First-principles data

HgCd2Te3, (100) thin film, about 14 Å thick ({11-20} on the underlying hexagonal axes), with Se for the outermost Te / HLE16 / conduction band minimum below the vacuum level: 5.30 eV
ZrHfCS [No. 164], neutral missing S atom, 32-atom cell / HSE06 / N(E) within ~0.4 eV of EF: 0.214 states/eV per atom
CuY2Se [No. 63], (100) slab, 7.7 Å film / LDA / theoretical E_gap: 0.00 eV
Ta2TiK3O9 [No. 164], neutral Ti-on-Ta antisite, 30-atom cell, from the pure elements / AM05 (remark: doubtful: it includes the strain energy of another functional's geometry) / energy of formation: 2.20 eV
ScCrO4 [I41/amd] / PBEsol / cell volume per atom: 11.5 Å³ per atom
VBaAsO6 [No. 149], (11-20) slab, 5.0 Å film / PBEsol+DMFT / max. long-lived d moment (PM state): 0.000 μB / maximum short-time (τ = 0) d-shell moment: 1.482 μB
AlGa2Y6 [No. 189], (10-10) slab, 20.2 Å film / r2SCAN+SOC / N(E) within ~0.2 eV of EF: 1.203 states/eV per atom
Sn3ZrS4Se4 [No. 12], S-site Te (next to 2 Sn and 1 Zr), 1 in 8 / HSEsol / theoretical widest band gap in the vicinity of the Fermi level: 0.467 eV / theoretical electronic gap between occupied and empty levels: 0.467 eV
GeSSe [No. 25] / HSE06+D3 / theoretical E_gap: 1.10 eV
Co2YLa [No. 38], (010) slab, 10.0 Å film / WC (remark: doubtful: it includes the strain energy of another functional's geometry) / surface energy per unit area: 1.60 J m⁻²
ZnCsAs [No. 187] / r²SCAN / theoretical widest band gap in the vicinity of the Fermi level: 0.743 eV / theoretical electronic gap between occupied and empty levels: 0.743 eV
Al2ZrSc9 [No. 123], neutral Zr-on-Sc antisite (site 3 of 4), 24-atom cell, from the pure elements / PET-OMat-S (machine-learned potential) / energy of formation: 0.05 eV
Mg3Pr [Fm-3m] / r²SCAN / maximum local spin moment: 2.297 μB
Y2CN2O2 [No. 194], neutral interstitial O, 42-atom cell / HSE06 / maximum displacement of a host atom from its unrelaxed position: 0.890 angstrom
HgAu2SiSTe3 [No. 8] / optPBE-vdW / formation enthalpy: -0.07 eV/atom
Cd5S3Se2 [Immm], (100) surface, 3.9 Å film / HSE06 / theoretical lowest direct band-gap energy E_dir: 2.599 eV
FeTa5 [No. 12] / r²SCAN / N(E) within ~0.4 eV of EF: 0.898 states/eV per atom / spin polarization ratio near the Fermi energy: -1.44 % / modulus of rigidity (Hill average): 64.81 GPa / modulus of elasticity (Hill average): 174.9 GPa / maximum local spin moment: 1.622 μB / Poisson's ratio νH in the Hill approximation: 0.349
PdTiSi [No. 62], (001) slab, 14.7 Å film / r²SCAN / work function Φ: 3.93 eV
MgSrBaS2I2 [No. 107] / PBEsol / low-frequency dielectric constant: 14.2
Cu3Au2, (001) thin film, about 15 Å thick, with Ag for the outermost Au / PBEsol / work function Φ: 4.35 eV
Ni5AlPt8Hf2 [No. 8], middle pair / PBEsol (remark: doubtful: the cells may differ in a second way, such as a distortion that only some of them made, so their differences needn't come from the stated change) / energy change ΔE on forming the pair from isolated defects: 1.446 eV
NbNi [P4/nmm] / HSE06 / cell volume per atom: 14.3 Å³ per atom
PdK2S2 [No. 36], (010) slab, 11.5 Å film / r²SCAN / surface energy per unit area: 0.58 J m⁻²
BaHfS3 [R-3c], (10-10) surface, 4.1 Å film / vdW-DF-C09 / conduction band minimum below the vacuum level: 3.46 eV
Ba3Pd2Ga2 [Immm] / PET-OMAD-S (machine-learned potential) (remark: without LO-TO splitting) / top zone-centre optical mode: 194 cm-1
La4N2O3 [No. 12] / SevenNet-0+D3(BJ) (machine-learned potential) (remark: without LO-TO splitting) / top zone-centre optical mode: 554 cm-1
CuIr2La2 [No. 12], La-site Ba, 1 in 12 / PBEsol (remark: doubtful: it relaxed to a cell whose proportions differ from the given one's by over 8%) / N(E) within ~0.4 eV of EF: 0.595 states/eV per atom
B2 AlCo [No. 221], Co-site Pt, 1 in 16 / r²SCAN / energy of substitution: -0.59 eV
Zn4RuLa2 [No. 129] / PET-OMat-S (machine-learned potential) (remark: without LO-TO splitting) / top zone-centre optical mode: 207 cm-1
Ru3B [No. 63], (110) slab, 5.3 Å film / HSE06 / work function Φ: 4.30 eV
Mg2SiO4 [No. 122], neutral interstitial Si, 56-atom cell, from the pure elements / HSE06 / energy of formation: 5.97 eV
In3P2Sb [No. 36], (110) slab, 4.2 Å film / r²SCAN / ionisation energy: 5.56 eV